compound & space group & case & theory & cohesive energy (E$_c$) [eV atom⁻¹] & expt. \\
\hline
Tl2Cd2(SO4)3 & P213 & - & r²SCAN+rVV10 & 4.19 & - \\
monoclinic WO3 & P21/c & - & r2SCAN & 6.44 & cohesive energy 2439.8 kJ/mol (standard enthalpy of atomisation at 298 K) \\
hexagonal La2O2S & P-3m1 & - & r2SCAN & 6.75 & - \\
zircon GdVO$_4$ & - & - & r2SCAN & 6.59 & - \\
Sb$_2$O$_3$ & Fd-3m & structure from r2SCAN with the rVV10 vdW correction & diffusion Monte Carlo & 4.12 & Sb2O3 (phase not stated): cohesive energy 4.0547 eV per atom (0 K) \\
δ-AuSn & - & - & r2SCAN & 3.47 & - \\
GdAgGe & P-62m & - & r2SCAN & 4.26 & - \\
Ca3ZrSi2O9 & P21/c & - & r²SCAN+rVV10 & 6.64 & - \\
Th3P4-type La$_3$Se$_4$ & - & - & r2SCAN & 5.44 & - \\
A15 Zr3Au & Pm-3n & on the r2SCAN structure & RPA & 5.60 & - \\
lead oxide (Pb$_3$O$_4$) & P4$_2$/mbc & - & r2SCAN & 3.97 & cohesive energy 3.3927 eV per atom (tetragonal, 0 K) \\
RuGa$_2$ intermetallic & Fddd & geometry optimized with r2SCAN & RPA & 4.48 & - \\
γ-TiAl & P4/mmm & - & r2SCAN & 4.58 & TiAl (L1_0, P4/mmm): cohesive energy 4.51 eV per atom \\
defect chalcopyrite CdIn2Te4 & I-4 & - & r²SCAN+rVV10 & 2.85 & - \\
brucite Mg(OH)$_2$ & - & structure from r2SCAN with the rVV10 vdW correction & AFQMC & 4.28 & cohesive energy 2007 kJ/mol (standard enthalpy of atomization) \\
eta-AuSn$_4$ & Ccce & - & r²SCAN+rVV10 & 3.55 & - \\